At the DFT-PBEsol level, Zn$_{4}$SeO$_{3}$ (No. 215) shows a density ρ of 5.748 g/cm3, an average nearest-neighbor distance of 2.060 Å, a lattice parameter a of 4.823 Å, a mean bond length at the Se site for 4-fold coordination of 2.323 Å and a mean bond length at the O site for 4-fold coordination of 2.023 Å.